Computed values

(101)-oriented alpha-cristobalite SiO2 with 4.9 Q3 Si-OH surface sites per nm², band of the Hf-C stretch of CH bonded to two C and Hf (mixed with the skeletal bend at CH bonded to two C and Hf; 2 modes per cell) at the reacting site after the step O-H* + HfCp2Me2 → O-Hf(C5H5)2Me* + CH4, lateral cell size 1.6 nm² by r2SCAN+rVV10 (remark: the product may have lower forms) → mean bond length ⟨r⟩ of the stretching bonds 2.500 Å, Cartesian force constant of the bonded pair projected onto the bond axis 3.3 eV/Å²